Calculations on the (110) face of zinc blende BAs (15.2 Å thick) with PET-OMAD-S (machine-learned potential) yield a γ_surf of 1.6 J m-2.
With r²SCAN, we obtain for the (110) face of NaCl-type MgTe (4.2 Å thick) an average nearest-neighbor distance of 2.719 Å, a film thickness (nucleus to nucleus) of 2.615 Å and a shortest interatomic distance of 2.719 Å.